{"formula": "LuAlNb2O8", "sg": "P1", "case": "neutral O vacancy (site 8 of 8), 36-atom cell", "xc": "r2SCAN", "theoretical widest gap near the Fermi level [eV]": 2.617, "theoretical gap between filled and empty levels [eV]": 1.103}
{"formula": "Al₄PAsSb₂", "sg": "Amm2, no. 38", "xc": "HSE06", "theoretical widest gap near the Fermi level [eV]": 1.281, "theoretical gap between filled and empty levels [eV]": 1.281}
{"formula": "InGa2AlAs4", "sg": "I-4", "xc": "DSH", "theoretical widest gap near the Fermi level [eV]": 1.643, "theoretical gap between filled and empty levels [eV]": 1.643}
{"formula": "Cd₂ZnTe₃", "sg": "P1, no. 1", "case": "vanadium atom occupying a Zn lattice site (site 2 of 2), 1 in 4", "xc": "PBEsol", "remark": "doubtful: the moment doesn't fit the electron count, so bands are partly filled on this k-mesh", "theoretical widest gap near the Fermi level [eV]": 0.214, "theoretical gap between filled and empty levels [eV]": 0.000}